Calculated properties

- a free-standing (111) film of 3 cation layers cut from polar orthorhombic (Pca21) Hf0.5Zr0.5O2, polar axis c, Hf and Zr in alternate planes, with 4 × (O replaced by 2 F) on each face per 45 Å² cell: r2SCAN+rVV10 (remark: not checked against measurements; it may have no barrier to the lower form; only metastable) mean bond length of F bound to 1 cation (at the polarization's positive face) 1.89 Å, mean Bader charge of F bound to 1 cation (at the polarization's positive face) -0.66 e, mean d(M–F_2c) at the P⁺ surface 2.14 Å, average Bader charge of 2-fold coordinated F on the positive polar surface -0.72 e, mean d(M–F_3c) at the P⁺ surface 2.25 Å, average Bader charge of 3-fold coordinated F on the positive polar surface -0.78 e
- freestanding (101)-oriented tetragonal HfO2 (P42/nmc) thin film with a thickness of 3 cation layers, indexed with a = 3.6 Å, b = 3.6 Å, c = 5.2 Å, 4 × (O → 2 F) per 45 Å² surface cell on each side: r2SCAN+rVV10 (remark: not checked against measurements; it may have no barrier to the lower form; only metastable) average bond distance of surface fluorine coordinated by 1 cation 1.88 Å, Bader charge averaged over surface F atoms with 1 cation–F bond -0.64 e, mean cation–F bond length for 3-coordinate F at the surface 2.18 Å, mean QTAIM charge of surface F with 3 nearest-neighbour cations -0.76 e, mean cation–O bond length for 4-coordinate O at the surface 2.22 Å, mean QTAIM charge of surface O with 4 nearest-neighbour cations -1.34 e